DFT-r2SCAN gives the strontium palladium copper germanide Sr$_2$Pd$_3$CuGe$_4$ [P$\bar{4}$m2, no. 115] a R at λ = 450 nm of 40 %, a R at λ = 550 nm of 42 %, a R at λ = 633 nm of 56 % and a R at λ = 650 nm of 54 %.